r2SCAN with HSE06 band edges run on bixbyite La₂O₃, Au at an interstitial site (remark: a lower state may be missing; the carriers may be the host's own; a further charge may be stable) finished: highest stable defect charge state = 3 e
r2SCAN+rVV10 with HSE06 band edges run on paraguanajuatite (Bi₂Se₃), As at an interstitial site (remark: a lower state may be missing; a further charge may be stable; a charge may not be stable; this method missed its lab check) finished: highest stable defect charge state = 3 e, lowest thermodynamically stable charge state = -1 e
r2SCAN+rVV10 with HSE06 band edges run on ordered Mg₀.₅Zn₀.₅Se (space group P4̄m2), As at an interstitial site, an ordered alloy (remark: a lower state may be missing; the guest may have taken a host atom's site) finished: highest stable defect charge state = 3 e
hybrid DFT (HSE06) run on ordered inverse spinel Zn₂SnO₄ (space group P4₁22), Zr incorporated on the Zn sublattice, on the 4a site with 6 O neighbours at a mean 2.13 Å (remark: a further charge may be stable) finished: highest stable defect charge state = 2 e, lowest thermodynamically stable charge state = 0.00 e
r2SCAN+rVV10 with HSE06 band edges run on rhombohedral Bi₂Te₃, Ge incorporated on the Te sublattice, on the 6c site with 3 Bi + 2 Te neighbours at a mean 3.36 Å (remark: a further charge may be stable; a charge may not be stable; this method missed its lab check) finished: highest stable defect charge state = 4 e, lowest thermodynamically stable charge state = -2 e
hybrid DFT (HSE06) run on MgZnO2 (space group Pmc21), Mo on Mg's site, an ordered alloy (remark: a further charge may be stable) finished: highest stable defect charge state = 4 e, lowest thermodynamically stable charge state = 0.00 e
DD-RSH-CAM run on rhombohedral LaAlO3 (space group R-3c), interstitial Au (remark: a further charge may be stable; a lower state may be missing; this method missed its lab check) finished: highest stable defect charge state = 3 e
DD-RSH-CAM run on ordered Ga₀.₈₇₅Al₀.₁₂₅As (space group F4̄3m), Ge incorporated on the Al sublattice, an ordered alloy (remark: this method missed its lab check) finished: highest stable defect charge state = 1 e, lowest thermodynamically stable charge state = 0.00 e
r2SCAN with HSE06 band edges run on ordered Hf₀.₅Zr₀.₅O₂ (space group P1̄), Co incorporated on the Hf sublattice, an ordered alloy (remark: a lower state may be missing; a further charge may be stable; this method missed its lab check) finished: highest stable defect charge state = 2 e
r2SCAN with HSE06 band edges run on YAG (Y3Al5O12) (space group Ia-3d), Cd on Al's site, on the 16a site with 6 O neighbours at a mean 1.92 Å (remark: a further charge may be stable; this method missed its lab check) finished: highest stable defect charge state = 0.00 e, lowest thermodynamically stable charge state = -1 e
hybrid DFT (HSE06) run on ordered In₀.₂₅Al₀.₇₅P (space group P4̄3m), Ti incorporated on the Al sublattice, an ordered alloy (remark: this method missed its lab check) finished: highest stable defect charge state = 1 e, lowest thermodynamically stable charge state = -1 e
hybrid DFT (HSE06) run on ordered Ga₀.₂₅Al₀.₇₅P (space group P4̄3m), H incorporated on the P sublattice, an ordered alloy finished: highest stable defect charge state = 2 e
DD-RSH-CAM run on ordered In₀.₅Al₀.₅P (space group P4̄m2), Ba incorporated on the In sublattice (remark: this method missed its lab check) finished: highest stable defect charge state = 1 e, lowest thermodynamically stable charge state = -1 e
r2SCAN with HSE06 band edges run on GaP, Rh incorporated on the Ga sublattice (remark: a charge may not be stable) finished: highest stable defect charge state = 2 e
hybrid DFT (HSE06) run on 2H-WS2 (space group P63/mmc), interstitial B (remark: a lower state may be missing; a further charge may be stable; this method missed its lab check) finished: highest stable defect charge state = 1 e
DD-RSH-CAM run on ordered Mg₀.₁₂₅Zn₀.₈₇₅Se (space group F4̄3m), Re incorporated on the Zn sublattice, an ordered alloy, on the 4b site with 4 Se neighbours at a mean 2.47 Å (remark: a charge may not be stable) finished: highest stable defect charge state = 3 e
DD-RSH-CAM run on ordered In₀.₂₅Al₀.₇₅As (space group P4̄3m), Pd incorporated on the Al sublattice, an ordered alloy finished: highest stable defect charge state = 1 e, lowest thermodynamically stable charge state = -2 e
DD-RSH-CAM run on α-As₂Se₃, Cd incorporated on the As sublattice, on the 4e site with 3 Se neighbours at a mean 2.42 Å (remark: a charge may not be stable; this method missed its lab check) finished: highest stable defect charge state = 3 e
hybrid DFT (HSE06) run on WO₃ (space group P2₁/c), Bi incorporated on the W sublattice (remark: not checked against measurements) finished: highest stable defect charge state = 3 e, lowest thermodynamically stable charge state = -3 e
r2SCAN with HSE06 band edges run on alpha-quartz GeO₂, Ag at an interstitial site (remark: a lower state may be missing) finished: highest stable defect charge state = 2 e, lowest thermodynamically stable charge state = 0.00 e
r2SCAN with HSE06 band edges run on Aurivillius-phase SrBi₂Ta₂O₉ (space group Cmc2₁), Ce incorporated on the Sr sublattice (remark: a further charge may be stable; not checked against measurements) finished: highest stable defect charge state = 2 e
DD-RSH-CAM run on ordered PbZr₀.₅Ti₀.₅O₃ (space group R3m), Pt incorporated on the Pb sublattice, on the 3a site with 9 O neighbours at a mean 2.77 Å (remark: a further charge may be stable) finished: highest stable defect charge state = 4 e, lowest thermodynamically stable charge state = 0.00 e
DD-RSH-CAM run on luzonite Ga3AlAs4 (space group P-43m), I on As's site, an ordered alloy (remark: a further charge may be stable) finished: highest stable defect charge state = 2 e, lowest thermodynamically stable charge state = 0.00 e
r2SCAN with HSE06 band edges run on MgZn3Se4 (space group P-43m), interstitial Pd, an ordered alloy (remark: a lower state may be missing; a charge may not be stable) finished: highest stable defect charge state = 2 e
r2SCAN with HSE06 band edges run on zircon (ZrSiO₄), Sb incorporated on the Si sublattice (remark: a further charge may be stable; this method missed its lab check) finished: highest stable defect charge state = 1 e, lowest thermodynamically stable charge state = -1 e
DD-RSH-CAM run on ordered Ga₀.₇₅Al₀.₂₅P (space group P4̄3m), Ru incorporated on the Ga sublattice, an ordered alloy finished: highest stable defect charge state = 1 e, lowest thermodynamically stable charge state = -2 e
r2SCAN with HSE06 band edges run on t-ZrO₂, Gd incorporated on the Zr sublattice (remark: this method missed its lab check) finished: highest stable defect charge state = 1 e, lowest thermodynamically stable charge state = -1 e
r2SCAN+rVV10 with HSE06 band edges run on orthorhombic Sb₂Se₃ (space group Pnma), W at an interstitial site (remark: a lower state may be missing; a charge may not be stable; a further charge may be stable) finished: highest stable defect charge state = 6 e, lowest thermodynamically stable charge state = -4 e
hybrid DFT (HSE06) run on cubic SrTiO₃ (space group Pm3̄m), Gd incorporated on the Sr sublattice (remark: a further charge may be stable; this method missed its lab check) finished: highest stable defect charge state = 1 e, lowest thermodynamically stable charge state = 0.00 e
hybrid DFT (HSE06) run on ferroelectric LiTaO₃, Pd at an interstitial site (remark: a further charge may be stable; a lower state may be missing; the guest may have taken a host atom's site; this method missed its lab check) finished: highest stable defect charge state = 4 e, lowest thermodynamically stable charge state = 0.00 e
DD-RSH-CAM run on Al₇BN₈ (space group Cm), Si at an interstitial site, an ordered alloy (remark: a lower state may be missing; the guest may have taken a host atom's site; this method missed its lab check) finished: highest stable defect charge state = 4 e
hybrid DFT (HSE06) run on ferroelectric LiNbO₃, Na incorporated on the Nb sublattice (remark: the carriers may be the host's own; a charge may not be stable) finished: highest stable defect charge state = 4 e